Ti5Si3 (P63/mcm): calculated and measured properties

### Debye temperature
| source | value | notes |
|---|---|---|
| r2SCAN | 642 K | calculated |
| r2SCAN, from the elastic constants | 641 K | calculated |
| measured | 506 K | - |